Computed values

cubic Na$_{3}$TeF (Pm$\bar{3}$m), sulfur substituting for tellurium (STe), sublattice concentration 1/8
functional: r2SCAN
remark: doubtful
refractive index at 193 nm: 1.909
extinction coefficient at 193 nm: 1.640

monoclinic Sn$_{2}$Ge$_{2}$STe$_{3}$ (Cm)
functional: HSE06
refractive index at 193 nm: 1.077
extinction coefficient at 193 nm: 2.185